| Formula | Space group | Method | Result |
|---|---|---|---|
| Li2O2 | P-62m | r2SCAN | electronic permittivity 2.74; lowest optical vibration 107 cm⁻¹; highest vibration at Γ, with the longitudinal shift 895 cm⁻¹; polar coupling factor 1/ε∞ − 1/ε0 0.245 |
| zircon-type ScVO4 | I41/amd | r2SCAN | electronic permittivity 4.66; lowest optical vibration 104 cm⁻¹; highest vibration at Γ, with the longitudinal shift 975 cm⁻¹; width of negative permittivity between 770 and 1250 cm⁻¹ 150 cm⁻¹ |
| BeTh(BO3)2 | C2/c | r2SCAN | electronic permittivity 3.44; lowest optical vibration at Γ 107 cm⁻¹; highest vibration at Γ, with the longitudinal shift 1517 cm⁻¹; mean frequency of the polar vibrations 200 cm⁻¹ |
| Al10SiO17 | P63mc | HSE06 | electronic permittivity 2.59; lowest optical vibration at Γ 37 cm⁻¹; highest vibration at Γ, with the longitudinal shift 1269 cm⁻¹ |
| cubic CdRbF3 | Pm-3m | r2SCAN | electronic permittivity 2.30; lowest optical vibration at Γ 68 cm⁻¹; highest vibration at Γ, with the longitudinal shift 474 cm⁻¹ |
| Tl2SrF4 | I4/mmm | HSE06 | electronic permittivity 2.82; lowest optical vibration 36 cm⁻¹; top vibration frequency 349 cm⁻¹ |
| MoW2Rb6O12 | Fddd | r2SCAN | electronic permittivity 2.43; lowest optical vibration at Γ 7 cm⁻¹; highest vibration at Γ, with the longitudinal shift 937 cm⁻¹ |
| TlAlMo2O8 | P-3m1 | r2SCAN | electronic permittivity 3.26; lowest optical vibration at Γ -22 cm⁻¹; highest vibration at Γ, with the longitudinal shift 1013 cm⁻¹ |